Simulation summary

According to scalar-relativistic r²SCAN, an isolated pair of neutral Nb and Sn atoms (lowest electronic state found, spin-unrestricted) (remark: spin-contaminated, so the true ground state's may differ) has a net number of unpaired electrons at 2.2 Å of 3 and a net number of unpaired electrons at 2.4 Å of 3.
According to scalar-relativistic r²SCAN, the lithium–fluorine neutral-atom pair in isolation (spin-polarized (unrestricted), lowest state found) (remark: spin-contaminated, so the true ground state's may differ) has a net number of unpaired electrons at 0.1 Å of 0.00, a net number of unpaired electrons at 0.125 Å of 0.00 and a net number of unpaired electrons at 0.15 Å of 0.00.
According to scalar-relativistic CCSD(T), the cadmium–osmium neutral-atom pair in isolation (spin-polarized (unrestricted), lowest state found) (remark: unlike r2SCAN's) has a net number of unpaired electrons at 0.9 Å of 0.00 and a net number of unpaired electrons at 1.6 Å of 0.00.
At the scalar-relativistic r²SCAN level, the silicon–yttrium neutral-atom pair in isolation (spin-polarized (unrestricted), lowest state found) shows a net number of unpaired electrons at 1.8 Å of 1, a net number of unpaired electrons at 2 Å of 1 and a net number of unpaired electrons at 2.2 Å of 1.
At the scalar-relativistic PBE0 level, an isolated pair of neutral V and Tc atoms (lowest electronic state found, spin-unrestricted) (remark: unlike r2SCAN's) shows a net number of unpaired electrons at 0.45 Å of 2 and a net number of unpaired electrons at 0.5 Å of 2.
According to scalar-relativistic r²SCAN, the nitrogen–gold neutral-atom pair in isolation (spin-polarized (unrestricted), lowest state found) has a net number of unpaired electrons at 1.8 Å of 2.
At the scalar-relativistic r²SCAN level, the nickel–platinum neutral-atom pair in isolation (spin-polarized (unrestricted), lowest state found) shows a net number of unpaired electrons at 1.4 Å of 2, a net number of unpaired electrons at 1.5 Å of 2, a net number of unpaired electrons at 1.6 Å of 2, a net number of unpaired electrons at 1.8 Å of 2 and a net number of unpaired electrons at 2 Å of 2.
At the scalar-relativistic r²SCAN level, the scandium–silver neutral-atom pair in isolation (spin-polarized (unrestricted), lowest state found) shows a net number of unpaired electrons at 0.25 Å of 0.00, a net number of unpaired electrons at 0.3 Å of 0.00, a net number of unpaired electrons at 0.35 Å of 0.00, a net number of unpaired electrons at 0.4 Å of 0.00, a net number of unpaired electrons at 0.45 Å of 0.00 and a net number of unpaired electrons at 0.5 Å of 2.
According to scalar-relativistic r²SCAN, the neon–silver neutral-atom pair in isolation (spin-polarized (unrestricted), lowest state found) has a net number of unpaired electrons at 1.1 Å of 1, a net number of unpaired electrons at 1.2 Å of 1, a net number of unpaired electrons at 1.3 Å of 1, a net number of unpaired electrons at 1.4 Å of 1, a net number of unpaired electrons at 1.5 Å of 1 and a net number of unpaired electrons at 1.6 Å of 1.
According to scalar-relativistic r²SCAN, the barium–iridium neutral-atom pair in isolation (spin-polarized (unrestricted), lowest state found) has a net number of unpaired electrons at 0.4 Å of 1, a net number of unpaired electrons at 0.45 Å of 3, a net number of unpaired electrons at 0.5 Å of 3, a net number of unpaired electrons at 0.6 Å of 3, a net number of unpaired electrons at 0.7 Å of 3 and a net number of unpaired electrons at 0.8 Å of 3.
According to scalar-relativistic r²SCAN, a free beryllium atom (lowest-energy UKS solution found) has a net number of unpaired spins of 0.00 and a highest occupied orbital energy of -5.75 eV.
According to scalar-relativistic MP2, the argon–zirconium neutral-atom pair in isolation (spin-polarized (unrestricted), lowest state found) (remark: unlike r2SCAN's) has a net number of unpaired electrons at 0.9 Å of 0.00, a net number of unpaired electrons at 1 Å of 0.00, a net number of unpaired electrons at 1.3 Å of 2, a net number of unpaired electrons at 1.4 Å of 2, a net number of unpaired electrons at 1.5 Å of 2 and a net number of unpaired electrons at 2.2 Å of 2.